With DFT-HSE06, we obtain for a Mo-for-Si substitution in 4H-silicon carbide (P6₃mc, hexagonal) (k configuration on the Si sublattice, M(q = 0) = 2 μ_B, M(q = -1) = 3 μ_B) (remark: the spin is unsure; such energies were too low in their lab check) a vertical optical transition energy for electron ionization at q = -1 of 0.36 eV and a vertical emission energy for radiative hole capture at charge state -1 of 2.78 eV. With DFT-HSE06, we obtain for a Rh-for-Si substitution in β-silicon nitride (total spin moment of 1 μB in the -2 charge state and 0 μB in the -3 charge state, with a metastable structure in the -2 charge state) (remark: one charge is never the lowest (negative U); the spin is unsure; a lower electronic state was found; such energies were too low in their lab check) a vertical optical transition energy for electron ionization at q = -3 of 3.10 eV, a vertical emission energy for radiative hole capture at charge state -3 of 2.67 eV and a Franck-Condon photoionization energy for hole release from charge -2 of 5.72 eV. Calculations on an Au-for-Si substitution in quartz (silica) (P3₂21, trigonal) (total spin moment of 1 μB in the -2 charge state and 0 μB in the -3 charge state, with a metastable structure in the -2 charge state) with HISS (remark: an unsure charge correction; such values missed their lab check) yield a vertical optical transition energy for electron ionization at q = -3 of 2.97 eV and a vertical emission energy for radiative hole capture at charge state -3 of 6.00 eV. Calculations on a La-for-Hf substitution complexed with H in an interstitial position in m-hafnia (spin state with total moment 2 μB for defect charge +2 and 1 μB for defect charge +1) with DD-r²SCAN (remark: the same atoms are lower as another defect; the host also self-traps holes; such values missed their lab check) yield a Franck-Condon photoionization energy for hole release from charge +2 of 2.15 eV. Calculations on Au at a substitutional site complexed with F in an interstitial position in silicon (spin state with total moment 2 μB for defect charge 0 and 1 μB for defect charge -1) with DFT-r2SCAN (remark: it has rearranged away from the named sites; the spin is unsure; a lower electronic state was found; such energies were too low in their lab check) yield a vertical optical transition energy for electron ionization at q = -1 of 0.30 eV and a vertical emission energy for radiative hole capture at charge state -1 of 0.47 eV. With DFT-HSE06, we obtain for a Zr-for-La substitution in A-type lanthana (total spin moment of 0 μB in the +1 charge state and 1 μB in the 0 charge state, with a metastable structure in the +1 charge state) (remark: such energies were too low in their lab check) a vertical optical transition energy for electron ionization at q = 0 of 1.62 eV. Calculations on a Ge-for-Ga substitution complexed with H in an interstitial position in gallium nitride (total spin moment of 0 μB in the +2 charge state and 1 μB in the +1 charge state, with a metastable structure in the +2 charge state) with DD-r²SCAN (remark: one charge is never the lowest (negative U); the pair isn't bound at some charges; such values missed their lab check) yield a vertical optical transition energy for electron ionization at q = +1 of 2.59 eV and a vertical emission energy for radiative hole capture at charge state +1 of 1.11 eV. With DFT-HSE06, we obtain for a Cr-for-In substitution in bixbyite indium(III) oxide (on In bonded to 6 O at 2.19 Å on average, magnetization 2 μB per cell at charge +1 and 3 μB per cell at charge 0, not the lowest-energy form at charge 0) (remark: such energies were too low in their lab check) a vertical optical transition energy for electron ionization at q = 0 of 2.09 eV.